Computed values

Crystal & Theory & Remark & Refractive index at 1550 nm \\
\hline
a-Te-Ge-Se (20 at.% Ge and 20 at.% Se, balance Te) & r²SCAN with HSE06's shift & a learned potential made the glass & 3.909 \\
a-S-Ge-Se-P (30 at.% Ge, 20 at.% Se and 10 at.% P, balance S) & r²SCAN with HSE06's shift & a learned potential made the glass & 2.421 \\
a-Te0.42Ge0.29Si0.21Se0.08 & r²SCAN with HSE06's shift & a learned potential made the glass & 3.780 \\
amorphous Si22Te50S28 & r²SCAN with HSE06's shift & a learned potential made the glass & 2.951 \\
a-Te0.52Ge0.28Sb0.2 & r²SCAN with HSE06's shift & a learned potential made the glass & 5.069 \\
a-Se0.41Te0.39Ge0.2 & r²SCAN with HSE06's shift & a learned potential made the glass & 3.303 \\
a-S0.73As0.17Ag0.1 & r²SCAN with HSE06's shift & a learned potential made the glass & 2.538 \\
a-Te0.59Se0.26As0.15 & r²SCAN with HSE06's shift & a learned potential made the glass & 4.296 \\